Simulation summary

Ca$_{9}$Bi$_{3}$N$_{2}$ (P-3m1), neutral missing N atom, 28-atom supercell by HSE -> density of states within about 0.4 eV of the Fermi energy 0.396 states/eV per atom
(100) SrPdNiSb$_{2}$ surface (P4/nmm), t$_{film}$ = 9.0 Å by r²SCAN -> density of states within about 0.2 eV of the Fermi energy 0.485 states/eV per atom
ScIn3AlN5 (Imm2), (100) surface, 3.4 Å film by r²SCAN -> ionization potential (IP) 4.7 eV
CdZn$_{2}$O$_{3}$ (Cmc2$_{1}$) by SCAN+rVV10 -> computed E$_{g}$ 0.6 eV
(010) CaLaO$_{4}$ surface (Cm), t$_{film}$ = 4.0 Å by r²SCAN (remark: doubtful: it includes the strain energy of another functional's geometry) -> surface energy γ 0.8 J/m²
SrGaSb (Pnma), (100) surface, 12.1 Å film by HSE (remark: doubtful: it includes the strain energy of another functional's geometry) -> surface energy γ 0.8 J/m²
Ti$_{3}$W (Cmcm) by HSE12s -> computed E$_{g}$ 0.0 eV
Zn2SiO4 (R-3), Sb substituting for Zn (site 2 of 2), 1 in 12 by HSE -> computed width of the largest electronic gap close to E$_{F}$ 2.395 eV, computed HOMO-LUMO gap 1.550 eV, total spin magnetic moment of the cell 1 Bohr magnetons [experiment: undoped Zn2SiO4 (willemite, R-3): band gap = 5.4 eV]
ordered Ag$_{2}$Sn$_{0.5}$Si$_{0.5}$STe$_{2}$ (Cm) by MS-B86bl -> average volume per atom 29 Å³ per atom
BaCo6As4 (I4/mmm) by r²SCAN -> bulk modulus B$_{0}$ 121 GPa
FeIr3 (Pm-3m), In substituting for Ir, 1 in 24 by GGA-PBEsol (remark: doubtful) -> energy of substitution -0.2 eV
Ba$_{4}$Au$_{3}$Al (Pmm2), neutral missing Ba atom (site 3 of 4), 32-atom supercell by r2SCAN+SOC -> density of states within about 0.4 eV of the Fermi energy 0.723 states/eV per atom
MgHf4Zr5 (P4/mmm) by r²SCAN -> average volume per atom 23 Å³ per atom
(100) SrZn$_{3}$ surface (C2/m), t$_{film}$ = 10.6 Å by r²SCAN -> computed E$_{g}$ 0.0 eV
Ag2PbMnCl6 (R-3) by GGA-PBEsol -> ΔH$_{f}$ -0.8 eV/atom
MgAg$_{3}$ZnGa (P2$_{1}$/m) by r²SCAN -> average volume per atom 17 Å³ per atom
YZrGe (I4/mmm), Ge-site As, on 1 of 10 sublattice sites by WC (remark: doubtful: it includes the strain energy of another functional's geometry) -> energy of substitution -0.9 eV
(010) MnPt$_{5}$Ni$_{6}$ surface (Cmmm), t$_{film}$ = 5.6 Å by GGA-PBEsol -> ⟨d$_{NN}$⟩ 2.508 Å, z$_{max}$ − z$_{min}$ of the slab's atomic positions 3.734 Å, smallest interatomic separation 2.461 Å
In$_{5}$GaN$_{6}$ (P2), neutral missing N atom (next to 4 In), 24-atom supercell by HSE -> computed width of the largest electronic gap close to E$_{F}$ 1.419 eV, computed HOMO-LUMO gap 0.000 eV
(010) BaAg$_{2}$AlSe$_{4}$ surface (I222), t$_{film}$ = 10.7 Å by r²SCAN -> density of states within about 0.2 eV of the Fermi energy 0.415 states/eV per atom
(10-11) Nd$_{2}$CN$_{2}$O$_{2}$ surface (P-3m1), t$_{film}$ = 6.2 Å by GGA-PBEsol -> electron affinity (EA) 2.4 eV
(001) Nb$_{6}$Mo$_{5}$Ge surface (Immm), t$_{film}$ = 6.8 Å by r²SCAN -> computed E$_{g}$ 0.0 eV
V$_{2}$Nb$_{2}$C$_{3}$Si (P3m1) by r²SCAN -> density of states within about 0.4 eV of the Fermi energy 0.530 states/eV per atom
Cs3RbC4O4 (Amm2) by MACE-MPA-0 (machine-learned potential) -> ΔH$_{f}$ -0.9 eV/atom
(010) double perovskite In$_{2}$MnNiO$_{6}$ surface, t$_{film}$ = 10.6 Å by PBEsol+U -> max. atomic spin moment m$_{s}$ 3.034 Bohr magnetons
(110) RhPt$_{2}$Ni$_{2}$Al$_{5}$ surface (P4/mmm), t$_{film}$ = 6.2 Å by r2SCAN+rVV10 -> density of states within about 0.2 eV of the Fermi energy 0.424 states/eV per atom
Ga$_{4}$BAs$_{4}$Sb (R3m), neutral Sb-on-As antisite (site 3 of 4), pure-element reservoirs, 40-atom supercell by HSE (remark: doubtful: it includes the strain energy of another functional's geometry) -> defect formation energy 0.8 eV
TaIrSi (Pnma), (001) surface, 7.3 Å film by r2SCAN+D3(BJ) -> work function 4.7 eV
(100) Tl$_{3}$In$_{2}$I$_{5}$ surface (C2/m), t$_{film}$ = 14.0 Å by GGA-PBEsol (remark: doubtful: the cells may differ in a second way, such as a distortion that only some of them made, so their differences needn't come from the stated change) -> electron affinity (EA) 3.5 eV
TiRuNiAl (F-43m), neutral Al-on-Ti antisite, pure-element reservoirs, 32-atom supercell by HSE (remark: doubtful: it includes the strain energy of another functional's geometry) -> defect formation energy -0.1 eV
(110) Rh$_{4}$Co surface (I4/m), t$_{film}$ = 8.3 Å by HISS (remark: doubtful: it includes the strain energy of another functional's geometry) -> surface energy γ 1.9 J/m²
GeAs$_{2}$Te$_{4}$ (R-3m), sheet, 1L by HSE -> CBM effective mass 0.06 mₑ